Simulation summary

formula & space group & case & method & remark & result \\
\hline
monoclinic V$_{2}$MnBr$_{6}$ & C2/m & sheet, 2-layer slab & SOGGA & not the ground state & VBM depth below vacuum 4.45 eV \\
monoclinic CdSnAsSb(010) surface & Cc & 17.9 Å thick & HLE16 & - & electron affinity 5.37 eV \\
orthorhombic Cs$_{2}$Mn$_{3}$Se$_{4}$ & Ibam & Fe incorporated on the Mn sublattice (Fe$_{\mathrm{Mn}}$) (site 1 of 2), 1 of 12 replaced & DFT-r2SCAN & not the ground state & total spin magnetic moment of the cell 59 Bohr magnetons; largest on-site spin moment 4.506 Bohr magnetons \\
monoclinic HfTiSe$_{3}$Te & Pm & sheet, 1-layer slab & DFT (LDA) & - & theoretical E$_{gap}$ 0.00 eV \\